crystal, system, functional, remark, result
cleavage of the Sn–O bond by H3PO4 in water for the SnF3-OSn(OH)3 cluster model of SnO2, "3 additional explicit water molecules, 1 M etchant, pathway in which the metal first binds the incoming group", PBE0-D3(BJ)/SMD//B3LYP-D4, "this method missed its lab check; no saddle was found, so a constrained structure stands in for it; includes the metal's uptake of water; the metal may hold too few waters; forms with a further bridge, which can be much lower, were left out", "Gibbs energy of the first transition state relative to the separated reactants (Sn-O forms, 25 °C) -107.8 kJ/mol; Gibbs energy of the second transition state relative to the separated reactants (Sn-O breaks, 25 °C) -101.9 kJ/mol"
aqueous cleavage of the Si-B bond of SiF3-BH3⁻ (a cluster model of boron-doped silicon) by HF, "extra explicit waters: 3, etchant: 1 M, mechanism: associative", PBE0-D3(BJ)/SMD//B3LYP-D4, "this method missed its lab check; in ωB97M-V/SMD it lies below a neighboring minimum, so is no barrier from that side", "Gibbs energy of the first transition state relative to the separated reactants (Si-F forms and H transfer, 25 °C) 77.7 kJ/mol"
Ge-Ge bond oxidation of GeH(GeH3)(OH)-GeH3 (germanium cluster model) by H2O2 with HF in aqueous solution, "nonconcerted oxidation, 3 additional explicit H₂O, 1 M preformed etchant complex", ωB97M-V/C-PCM//B3LYP-D4, "this method missed its lab check; no saddle was found, so a constrained structure stands in for it", "Gibbs energy of the first transition state relative to the separated reactants (Ge-O forms and H transfer, 25 °C) 86.8 kJ/mol"
H2SO5-driven aqueous oxidation of Si-H in the Si(OSiH3)3-H model cluster of native silicon oxide, "nonconcerted oxidation, 3 additional explicit H₂O, 1 M preformed etchant complex", ωB97M-V/SMD//B3LYP-D4, this method missed its lab check; a structure keeps a stray imaginary mode, "Gibbs energy of the first transition state relative to the separated reactants (Si-O forms and 2 H transfers, 25 °C) 89.7 kJ/mol"
the aqueous cleavage of the V-O bond of VO(OH)2-OVO(OH)2 (a cluster model of V2O5) by HF2⁻, "3 further explicit waters, etchant at 1 mol/L, a path on which the metal first binds the new group", r²SCAN-D4/SMD//B3LYP-D4, "this method missed its lab check; includes the metal's uptake of water; the metal may hold too few waters; forms with a further bridge, which can be much lower, were left out", "Gibbs energy of the first transition state relative to the separated reactants (V-F forms and H transfer, 25 °C) 20.3 kJ/mol; Gibbs energy of the first intermediate relative to the separated reactants (with the bond whole and a new group other than water on the metal, 25 °C) -29.7 kJ/mol; Gibbs energy of the second intermediate relative to the separated reactants (with the bond whole and a new group other than water on the metal, 25 °C) -21.1 kJ/mol; Gibbs energy of the third intermediate relative to the separated reactants (with the bond whole and a new group other than water on the metal, 25 °C) -4.7 kJ/mol"
Si–Si bond breaking by F⁻ attack on Si(SiH3)F2-SiH3 in water (cluster model for Si), "+1 explicit H2O, [etchant] = 1 M, associative route", DLPNO-CCSD(T)/CBS//B3LYP-D4 plus ωB97M-V/SMD solvation, "this method missed its lab check; no saddle was found, so a constrained structure stands in for it; in ωB97M-V/SMD it lies below a neighboring minimum, so is no barrier from that side; with so few waters the separated reactants lie too high, so the etchant seems too reactive", "Gibbs energy of the first transition state relative to the separated reactants (Si-F forms, 25 °C) 27.6 kJ/mol; Gibbs energy of the second transition state relative to the separated reactants (Si-Si breaks, 25 °C) 4.0 kJ/mol"
Si-O bond breaking by F⁻(aq) in SiO2 modeled as a SiF3-OSiH3 cluster, "extra explicit waters: 2, etchant: 1 M, mechanism: associative", PBE0-D3(BJ)/SMD//B3LYP-D4, "this method missed its lab check; no saddle was found, so a constrained structure stands in for it", "Gibbs energy of the first transition state relative to the separated reactants (Si-F forms, 25 °C) 28.2 kJ/mol"
the aqueous cleavage of the Si-Sb bond of SiH2(OH)-SbH2 (a cluster model of antimony-doped silicon) by F⁻ with NH4⁺, "3 further explicit waters, etchant at 1 mol/L, its parts already together, associative path", r²SCAN-D4/SMD//B3LYP-D4, this method missed its lab check; the vibrations don't confirm a saddle, "Gibbs energy of the first transition state relative to the separated reactants (Si-F forms, 25 °C) 40.9 kJ/mol"
hydrolysis of the Si–N bond in the SiBN cluster model SiF3-NHBH2 by H2O in aqueous solution, "microsolvated by 3 additional waters, in pure water, associative channel", DLPNO-CCSD(T)/CBS//B3LYP-D4 plus ωB97M-V/SMD solvation, "this method missed its lab check; no saddle was found, so a constrained structure stands in for it; in ωB97M-V/SMD it lies below a neighboring minimum, so is no barrier from that side", "Gibbs energy of the first transition state relative to the separated reactants (Si-O forms, 25 °C) 24.5 kJ/mol"
"aqueous-phase oxidation of SiH(OH)-Si at its Si-Si bond (edge site, H-passivated Si10 cluster, (100) model) by H2O2 with HCl", "nonconcerted oxidation, 3 additional explicit H₂O, 1 M preformed etchant complex", ωB97M-V/SMD//B3LYP-D4, "this method missed its lab check; in ωB97M-V/SMD it lies below a neighboring minimum, so is no barrier from that side", "Gibbs energy of the first transition state relative to the separated reactants (Si-O forms and H transfer, 25 °C) 42.9 kJ/mol"
"HF/H3O⁺ etching of the Si–O bond of SiF2–O in the cyclic cluster SiF2O(SiH2O) modelling strained SiO2, in aqueous solution", "1 M pre-complexed etchant, +3 explicit H2O, associative route", r²SCAN-D4/SMD//B3LYP-D4, "this method missed its lab check; in ωB97M-V/SMD it lies below a neighboring minimum, so is no barrier from that side", "Gibbs energy of the first transition state relative to the separated reactants (Si-F forms and H transfer, 25 °C) 31.7 kJ/mol; Gibbs energy of the second transition state relative to the separated reactants (Si-O breaks and H transfer, 25 °C) -48.1 kJ/mol"
aqueous cleavage of the Si-O bond of Si(OH)3-OH by water (helped by H2PO4⁻), "extra explicit waters: 3, etchant: 1 M, mechanism: associative", PBE0-D3(BJ)/SMD//B3LYP-D4, "this method missed its lab check; in ωB97M-V/SMD it lies below a neighboring minimum, so is no barrier from that side", "Gibbs energy of the first transition state relative to the separated reactants (Si-O forms and H transfer, 25 °C) 51.4 kJ/mol"
hydrolysis of the Si–O bond in the SiGe cluster model SiH(GeH3)2-OH by H2O in aqueous solution, "microsolvated by 3 additional waters, in pure water, associative channel", ωB97M-V/C-PCM//B3LYP-D4, "this method missed its lab check; in ωB97M-V/SMD it lies below a neighboring minimum, so is no barrier from that side", "Gibbs energy of the first transition state relative to the separated reactants (Si-O forms and 2 H transfers, 25 °C) 91.0 kJ/mol; Gibbs energy of the second transition state relative to the separated reactants (Si-O breaks and 2 H transfers, 25 °C) 91.4 kJ/mol"
Ge-Ge bond scission of the Ge model cluster GeH(GeH3)2-GeH3 by F⁻ in the presence of NH4⁺ in water, "microsolvated by 3 additional H2O, c(preassociated etchant) = 1 mol/L, direct path without an adduct", LC-ωPBE-D3(BJ)/SMD//B3LYP-D4, "this method missed its lab check; no saddle was found, so a constrained structure stands in for it; in ωB97M-V/SMD it lies below a neighboring minimum, so is no barrier from that side", "Gibbs energy of the first transition state relative to the separated reactants (Ge-F forms and Ge-Ge breaks, 25 °C) 162.2 kJ/mol"
Si–Ge oxidation by HO2⁻(aq) in SiGe modeled as the Si(GeH3)(OH)2-GeH3 cluster, "explicit solvation by 2 extra waters, 1 molar etchant, oxidation in more than one elementary step", ωB97M-V/SMD//B3LYP-D4, "this method missed its lab check; no saddle was found, so a constrained structure stands in for it", "Gibbs energy of the first transition state relative to the separated reactants (Si-O forms, 25 °C) 24.9 kJ/mol"
hydrolysis of the Si–Ge bond in the SiGe cluster model SiH2(GeH3)-GeH3 by H2O in aqueous solution, "microsolvated by 6 additional waters, in pure water, associative channel", r²SCAN-D4/SMD//B3LYP-D4, "this method missed its lab check; in ωB97M-V/SMD it lies below a neighboring minimum, so is no barrier from that side", "Gibbs energy of the first transition state relative to the separated reactants (Si-O forms and 2 H transfers, 25 °C) 80.8 kJ/mol; Gibbs energy of the third transition state relative to the separated reactants (2 H transfers, 25 °C) 70.1 kJ/mol"
cleavage of the Si–O bond by aqueous OH⁻ in the SiF3-OSiH3 cluster model of SiO2, "no added explicit waters, c(etchant) = 1 mol dm⁻³, via an associative pathway", DLPNO-CCSD(T)/CBS//B3LYP-D4 plus ωB97M-V/SMD solvation, "this method missed its lab check; no saddle was found, so a constrained structure stands in for it; with so few waters the separated reactants lie too high, so the etchant seems too reactive", "Gibbs energy of the first transition state relative to the separated reactants (Si-O forms, 25 °C) 20.6 kJ/mol"
cleavage of the Si–N bond by aqueous HF2⁻ in the SiF3-NHBH2 cluster model of SiBN, "extra explicit waters: 3, etchant: 1 M, mechanism: associative", ωB97M-V/SMD//B3LYP-D4, "this method missed its lab check; no saddle was found, so a constrained structure stands in for it", "Gibbs energy of the first transition state relative to the separated reactants (Si-F forms, 25 °C) 27.0 kJ/mol"
Si–N bond cleavage in Si(NH2)F2-NHSiH3 (a silicon nitride cluster model) by OH⁻ with N(CH3)4⁺ in aqueous solution, "1 M pre-complexed etchant, +3 explicit H2O, associative route", LC-ωPBE-D3(BJ)/SMD//B3LYP-D4, this method missed its lab check; the vibrations don't confirm a saddle, "Gibbs energy of the first transition state relative to the separated reactants (Si-O forms and H transfer, 25 °C) 41.0 kJ/mol"
cleavage of the Si–H bond in SiH2(OH)-H by aqueous HF, "extra explicit waters: 3, etchant: 1 M, mechanism: associative", DLPNO-CCSD(T)/CBS//B3LYP-D4 plus ωB97M-V/SMD solvation, "this method missed its lab check; in ωB97M-V/SMD it lies below a neighboring minimum, so is no barrier from that side", "Gibbs energy of the first transition state relative to the separated reactants (Si-F forms and 2 H transfers, 25 °C) 66.4 kJ/mol"
reaction of the SiGe model cluster Ge(SiH3)2(OH)-SiH3 with HF2⁻ and NH4⁺ in water that breaks the Ge–Si bond, "microsolvated by 3 additional H2O, c(preassociated etchant) = 1 mol/L, direct path without an adduct", r²SCAN-D4/SMD//B3LYP-D4, "this method missed its lab check; no saddle was found, so a constrained structure stands in for it; in ωB97M-V/SMD it lies below a neighboring minimum, so is no barrier from that side", "Gibbs energy of the first transition state relative to the separated reactants (Ge-F forms and Ge-Si breaks, 25 °C) 151.9 kJ/mol"
wet-etch cleavage of the Si-C bond of SiF3-CH2NH2 by HF2⁻ in water (cluster stand-in for an as-deposited or plasma-exposed low-k film), "extra explicit waters: 3, etchant: 1 M, mechanism: associative", ωB97M-V/C-PCM//B3LYP-D4, "this method missed its lab check; no saddle was found, so a constrained structure stands in for it", "Gibbs energy of the first transition state relative to the separated reactants (Si-F forms, 25 °C) 28.5 kJ/mol"
"Si-C scission of SiF3-CF3 by F⁻ in water, modelling a low-k film before or after plasma exposure", "extra explicit waters: 3, etchant: 1 M, mechanism: associative", PBE0-D3(BJ)/SMD//B3LYP-D4, "this method missed its lab check; no saddle was found, so a constrained structure stands in for it", "Gibbs energy of the first transition state relative to the separated reactants (Si-F forms, 25 °C) 33.5 kJ/mol"
the aqueous cleavage of the Si-O bond of SiH(CH3)2-OSiH3 (a cluster model of a silylated oxide or low-k film) by acid hydrolysis with H3O⁺, "3 further explicit waters, etchant at 1 mol/L, associative path", LC-ωPBE-D3(BJ)/SMD//B3LYP-D4, "this method missed its lab check; in ωB97M-V/SMD it lies below a neighboring minimum, so is no barrier from that side; probably too high, as the hydronium must stay beside the bond", "Gibbs energy of the first transition state relative to the separated reactants (Si-O forms and 2 H transfers, 25 °C) 83.7 kJ/mol; Gibbs energy of the second transition state relative to the separated reactants (Si-O breaks, 25 °C) 70.2 kJ/mol"
the aqueous cleavage of the Ti-N bond of Ti(OH)3-NH2 (a cluster model of the oxidised surface of a nitride of Ti) by H2O2 (keeping its O-O bond), "3 further explicit waters, etchant at 1 mol/L, a path on which the metal first binds the new group", ωB97M-V/C-PCM//B3LYP-D4, "this method missed its lab check; no saddle was found, so a constrained structure stands in for it; includes the metal's uptake of water; the metal may hold too few waters", "Gibbs energy of the first transition state relative to the separated reactants (Ti-O forms, 25 °C) -5.4 kJ/mol"
aqueous etch step in which acetic acid breaks the In-P bond of the InP model cluster In(OH)2(H2O)-PH2, "3 additional explicit water molecules, 1 M etchant, pathway in which the metal first binds the incoming group", PBE0-D3(BJ)/SMD//B3LYP-D4, this method missed its lab check; includes the metal's uptake of water; the metal may hold too few waters, "Gibbs energy of the first transition state relative to the separated reactants (In-O forms, 25 °C) -14.6 kJ/mol; Gibbs energy of the first intermediate relative to the separated reactants (with the bond whole and a new group other than water on the metal, 25 °C) -41.4 kJ/mol; Gibbs energy of the second transition state relative to the separated reactants (In-O forms, 25 °C) -33.3 kJ/mol; Gibbs energy of the second intermediate relative to the separated reactants (with the bond whole and a new group other than water on the metal, 25 °C) -48.6 kJ/mol; Gibbs energy of the third transition state relative to the separated reactants (H transfer, 25 °C) 44.7 kJ/mol"
aqueous oxidation of the Si-Si bond of SiF3-SiH2PH2 (a cluster model of phosphorus-doped silicon) by HO2⁻, "explicit solvation by 3 extra waters, 1 molar etchant, oxidation in more than one elementary step", DLPNO-CCSD(T)/CBS//B3LYP-D4 plus ωB97M-V/SMD solvation, "this method missed its lab check; no saddle was found, so a constrained structure stands in for it", "Gibbs energy of the first transition state relative to the separated reactants (Si-O forms, 25 °C) 19.5 kJ/mol"
aqueous cleavage of the Ge-Ge bond of Ge(OGeH3)2(GeH3)-GeH3 (a cluster model of germanium under its native oxide) by F⁻, "3 extra explicit H2O, [etchant] = 1 M, direct route, no adduct", PBE0-D3(BJ)/SMD//B3LYP-D4, "this method missed its lab check; no saddle was found, so a constrained structure stands in for it", "Gibbs energy of the first transition state relative to the separated reactants (Ge-F forms and Ge-Ge breaks, 25 °C) 118.6 kJ/mol"
aqueous cleavage of the Ge-Ge bond of GeH3-GeH3 (a cluster model of germanium) by NH2O⁻, "3 extra explicit H2O, [etchant] = 1 M, direct route, no adduct", LC-ωPBE-D3(BJ)/SMD//B3LYP-D4, this method missed its lab check; the vibrations don't confirm a saddle, "Gibbs energy of the first transition state relative to the separated reactants (Ge-O forms and Ge-Ge breaks, 25 °C) 105.7 kJ/mol"
"Zr–N bond-breaking step in wet etching of surface-oxidized zirconium nitride by aqueous H2O2 (Zr(OH)3-NHZr(OH)3 cluster, no O–O scission)", "3 additional explicit water molecules, 1 M etchant, pathway in which the metal first binds the incoming group", LC-ωPBE-D3(BJ)/SMD//B3LYP-D4, "this method missed its lab check; includes the metal's uptake of water; the metal may hold too few waters; forms with a further bridge, which can be much lower, were left out", "Gibbs energy of the first transition state relative to the separated reactants (Zr-O forms, 25 °C) -122.5 kJ/mol; Gibbs energy of the second transition state relative to the separated reactants (H transfer, 25 °C) -126.1 kJ/mol"
"aqueous-phase oxidation of SiHF-Si at its Si-Si bond (edge site, H-passivated Si10 cluster, (100) model) by H2O2 with NH3", "nonconcerted oxidation, 3 additional explicit H₂O, 1 M preformed etchant complex", ωB97M-V/SMD//B3LYP-D4, "this method missed its lab check; in ωB97M-V/SMD it lies below a neighboring minimum, so is no barrier from that side", "Gibbs energy of the first transition state relative to the separated reactants (Si-O forms and H transfer, 25 °C) 20.8 kJ/mol"
Ga–N bond oxidation in GaCl2(H2O)-NH2 (GaN cluster model) by aqueous Br2, "explicit solvation by 3 extra waters, 1 molar etchant, oxidation in more than one elementary step", LC-ωPBE-D3(BJ)/SMD//B3LYP-D4, "this method missed its lab check; no saddle was found, so a constrained structure stands in for it; includes the metal's uptake of water; the metal may hold too few waters", "Gibbs energy of the first transition state relative to the separated reactants (N-Br forms, 25 °C) 88.6 kJ/mol"